| Formula | Space group | Case | Theory | Electron affinity [eV] |
|---|---|---|---|---|
| Mg4TeSe3 | R3m | (10-116) facet, Mg4TeSe3-terminated, with Mg4TeSe3 beneath, from the bulk band edges | r2SCAN+rVV10 | 3.35 |
| Ga2Ag2TeSe3 | C2 | (001) facet, Ag-terminated, with Te beneath, from the bulk band edges | hybrid DFT (HSE06) | 4.20 |